Computed values

We ran DFT (PBE) on SiGe7 (Pmm2) (-0.5% (001) biaxial strain) and found that its longest center-to-vertex distance in the Si coordination polyhedron is 2.450 angstrom and its strain component in the direction normal to (001) is 0.187 %. We ran HSE06@PBE on SiO2 (P6_222) (+0.8% (11-20) biaxial strain) and found that its calculated band-gap energy is 7.33 eV. Experiment gives unstrained SiO2 (hexagonal, P3121) a band gap of 8.9 eV (direct). When K2AgAlCl6 (Fm-3m) (+0.8% (001) biaxial strain) is calculated with DFT (PBE), the density is 2.684 g/cc, the average nearest-neighbor distance ⟨dNN⟩ is 2.635 angstrom, the shortest bond length from Ag to its first coordination sphere is 2.684 angstrom, the longest center-to-vertex distance in the Ag coordination polyhedron is 2.759 angstrom and the strain component in the direction normal to (001) is -0.759 %. We ran DFT (PBEsol) on AgCuAl2 (Fm-3m) and found that its cell volume per atom is 14.5 A^3/atom.